HfZr2TiO8 (P-4m2) was studied in GW (G₀W₀@PBE), where its calculated VBM–CBM gap equals 3.80 eV.
NbW3 (Cmmm) was studied in PBEsol+SOC, where its calculated VBM–CBM gap equals 0.00 eV.
Hf<sub>3</sub>ZrO<sub>8</sub> (P-42m) (+1% (001) biaxial strain) was studied in PBE0@PBE, where its calculated VBM–CBM gap equals 6.94 eV.
Within DFT-PBEsol, AlTaO4 (Cmmm) is found to have a calculated VBM–CBM gap of 1.81 eV.
BP (boron phosphide) (F-43m) (at the lattice parameters of BAs) was studied in PBE+D3(BJ), where its calculated VBM–CBM gap equals 1.45 eV. Experimentally, unstrained BP (adamantine, F-43m) has a band gap of 2.0 eV (300 K).
Within DFT-PBEsol, Sn<sub>2</sub>GeSiO<sub>8</sub> (P2/m) (+3% (001) biaxial strain) is found to have a calculated VBM–CBM gap of 1.13 eV.
Li<sub>3</sub>PS<sub>2</sub>Se<sub>2</sub> (Fmm2) was studied in GW (G₀W₀@PBE), where its calculated VBM–CBM gap equals 3.40 eV.
Mg3Se2Te (P3m1) (+1.5% biaxial strain in the (0001) plane) was studied in DFT-HSE06, where its calculated VBM–CBM gap equals 2.62 eV.
Within HSE06@PBE, SnGe<sub>3</sub>S<sub>2</sub>Se<sub>2</sub> (Pm) (-1.6% (001) biaxial strain) is found to have a calculated VBM–CBM gap of 0.99 eV.
NaMnBi (P4/nmm) (-0.75% (110) biaxial strain) was studied in DFT-PBE, where its calculated VBM–CBM gap equals 0.37 eV.
Within DFT (LDA), AuCu<sub>3</sub>Sn<sub>4</sub> (C2/m) is found to have a calculated VBM–CBM gap of 0.00 eV.
BaSrZr2O6 (P4/mmm) was studied in HSE06@PBE, where its calculated VBM–CBM gap equals 5.07 eV.
rock-salt CdS (Fm-3m) was studied in HSE06@PBE, where its calculated VBM–CBM gap equals 1.13 eV. When CdS (wurtzite, zincblende) is measured, the band gap is 2.42 eV (300 K, direct).
Hf<sub>2</sub>SnGeO<sub>8</sub> (Immm) (-2.4% (001) biaxial strain) was studied in DFT-HSE06, where its calculated VBM–CBM gap equals 3.89 eV.
Within HSEsol, TiSn<sub>2</sub>SiO<sub>8</sub> (P3m1) is found to have a calculated VBM–CBM gap of 4.82 eV.
Within HSE06@PBE, orthorhombic potassium niobate (ε_[100] = -1%, uniaxial) is found to have a calculated VBM–CBM gap of 4.11 eV.